DFT results

## LaLuO3 perovskite, coherently strained (001) film, biaxial ε∥ = -3%, P21/m symmetry
DD-PBE0 on r²SCAN+rVV10 geometries results
remark: not checked against measurements; 4f levels left out
theoretical band gap: 6.86 eV

## rutile TiO2 with 2 Ti replaced by Al and 1 oxygen vacancy in a supercell of 16 formula units, lowest arrangement found, (001) film clamped to the lattice of RuO2, space group Fmm2
DD-PBE0 on r²SCAN+rVV10 geometries results
remark: not checked against measurements; the rutile cell can't hold a distortion that may lower it
theoretical band gap: 3.33 eV

## R3c LiNbO3 with a 180° domain wall on (10-10), ferroelectric X wall, ε1 = ε2 = +2% (axis 3 polar)
r²SCAN+rVV10 results
remark: not checked against measurements
theoretical band gap (of a single domain, on the supercell's k-mesh): 3.98 eV
theoretical band gap (with the walls, on the supercell's k-mesh): 3.13 eV
valence band edge relative to a single domain's: 0.19 eV
conduction band edge relative to a single domain's: -0.66 eV

## SrTiO3 perovskite, coherently strained (001) film, biaxial ε∥ = -1%, I4cm symmetry
DD-PBE0 on r²SCAN+rVV10 geometries results
remark: not checked against measurements
theoretical band gap: 3.53 eV

## Si-substituted Pca2₁ ZrO2, 6.25% of cation sites, (001) film, εxx = εyy = -1%, single SQS cell (Zr30Si2O64)
HSE06 on r²SCAN+rVV10 geometries results
remark: not checked against measurements
theoretical band gap (counting any defect levels): 5.36 eV

## polar orthorhombic (Pca21) HfO2 with Al on 6.25% of the cation sites, Sc on 6.25% of the cation sites and compensating vacancies on 3.12% of the O sites, stress-free, one quasi-random Hf28Al2Sc2O62 cell, uniform polarization reversal with the polar and spacer layers swapping roles
HSE06 on r²SCAN+rVV10 geometries results
theoretical band gap (at the transition state): 5.70 eV

## polar orthorhombic ZrO2 (space group 29) with cation-site Ba at 3.12% and compensating O vacancies on 1.56% of the O sublattice, (001)-oriented film at +3% epitaxial strain, biaxial, one Zr31BaO63 special quasirandom structure, uniform switching in which polar layers become spacers and vice versa
HSE06 on r²SCAN+rVV10 geometries results
theoretical band gap (at the transition state): 5.10 eV

## Sr/F co-substituted TiO2 (α-PbO2 type, 8 f.u., 1 Sr replacing Ti and 2 F replacing O), most stable configuration found, fully relaxed cell, P1 symmetry
HSE06 on r²SCAN+rVV10 geometries results
remark: not checked against measurements; the α-PbO2-type cell is partly reconstructed; the α-PbO2-type cell's phonons weren't tested
theoretical band gap: 4.45 eV

## HfO2 in the tetragonal P42/nmc structure with Ni replacing 9.38% of the cations, charge-balanced by vacancies on 4.69% of the O sites, fully relaxed Hf29Ni3O61 supercell, one special quasi-random structure
HSE06 on r²SCAN+rVV10 geometries results
remark: not checked against measurements; the tetragonal cell is distorted, and is tetragonal only on average
theoretical band gap (counting any defect levels): 4.63 eV

## perovskite SrTiO3 with 1 Zr for Ti in 4 formula units, (001) film at +1% biaxial strain, space group P1
DD-PBE0 on r²SCAN+rVV10 geometries results
remark: not checked against measurements; for one orientation of the dopants
theoretical band gap: 4.20 eV

## polar orthorhombic ZrO2 (space group 29) with cation-site Mg at 3.12% and compensating O vacancies on 1.56% of the O sublattice, zero stress, single Zr31MgO63 SQS, homogeneous polarization switching via the tetragonal phase
HSE06 on r²SCAN+rVV10 geometries results
theoretical band gap (at the transition state): 5.44 eV

## defective monoclinic ZrO2 (P21/c) containing non-charge-compensated O vacancies, 1.56% of O sites, lattice-matched to the (111) plane of the polar phase at +2% biaxial strain, in its own lowest-energy orientation, Zr32O63 supercell
HSE06 on r²SCAN+rVV10 geometries results
remark: not checked against measurements
theoretical band gap (counting any defect levels): 2.36 eV

## rutile TiO2 with 2 Ti replaced by Al and 1 oxygen vacancy in a supercell of 16 formula units, lowest arrangement found, (001) film at 0% biaxial strain, space group Fmm2
DD-PBE0 on r²SCAN+rVV10 geometries results
remark: not checked against measurements
theoretical band gap: 3.30 eV

## HfO2 in the tetragonal P42/nmc structure with Cd replacing 6.25% of the cations, charge-balanced by vacancies on 3.12% of the O sites, fully relaxed Hf30Cd2O62 supercell, one special quasi-random structure
r²SCAN+rVV10 results
remark: not checked against measurements; the tetragonal cell is distorted, and is tetragonal only on average
theoretical band gap (counting any defect levels): 4.07 eV

## cubic zinc-blende GaN with 16.7% of the cations substituted by Ca and 16.7% by Ge, fully relaxed Ga32Ca8Ge8N48 supercell, one special quasi-random structure
LDA results
remark: the same calculation in HSE06 missed its lab check
theoretical band gap (counting any defect levels): 1.14 eV

## polar orthorhombic Hf0.5Zr0.5O2 (space group 29) with cation-site Mg at 3.12% and compensating O vacancies on 1.56% of the O sublattice, zero stress, single Zr16Hf15MgO63 SQS, homogeneous polarization switching via the tetragonal phase
HSE06 on r²SCAN+rVV10 geometries results
theoretical band gap (at the transition state): 5.60 eV